First-principles data

- rock-salt magnesium oxide, +1.6% [110] uniaxial strain, lateral dimensions fixed: GW (G0W0 from r²SCAN) computed E_g^dir 7.488 eV [experiment: unstrained MgO (rock-salt, Fm-3m): band gap 7.8 eV (approximate)]